First-principles data

InAlS3 [R-3] / PBE / calculated band-gap energy 1.55 eV
B3AsSb2 [P3m1] / PET-OMAD-S+D3(BJ) (machine-learned potential) / average volume per atom 16.0 Å^3/atom